Computed values

Calculations on Sn substituting for Ga (site 1 of 2) in Ga4Al2P3As3 [P-4m2] (1 in 16) with TM (remark: doubtful: it includes the strain energy of another functional's geometry) yield a substitution energy E_sub of 1.56 eV.

Calculations on the neutral bismuth self-interstitial (Bi_{i}) in rhombohedral Mg2BiN [R-3m, #166] (supercell size: 28 atoms) with PBEsol yield an electronic DOS in a window of about ±0.4 eV centered on the Fermi energy of 0.122 states/eV per atom.